formula; symmetry; case; functional; remark; electron band mass [m_0]
Pb4S2SeTe; R-3m, no. 166; R-3m order with 20% unlike pairs; DFT (PBEsol); doubtful: the gap is so narrow that the bands may be inverted; 0.12
AgAuGeO2; C2/c, no. 15; on the lattice of AgAuSnO2; DFT (PBEsol); -; 0.62
ZrTiO4; Pmmm, no. 47; -; DFT (r2SCAN); doubtful; 0.96
Cu2GaAlO4; P-3m1; +1.6% biaxial strain in the (0001) plane, other dimensions held; DFT-LDA; -; 0.54
Al2TaNbO8; Cm; -; DFT (r2SCAN); doubtful; 1.52
BaK2GeSSe3; P1, no. 1; -; hybrid DFT (HSE06); doubtful; 0.34
KBaP; F-43m, no. 216; +2.4% biaxial strain in the (110) plane; hybrid DFT (HSE06); -; 0.26
YLuTa2N4O2; Fmm2, no. 42; -; mBEEF; -; 0.45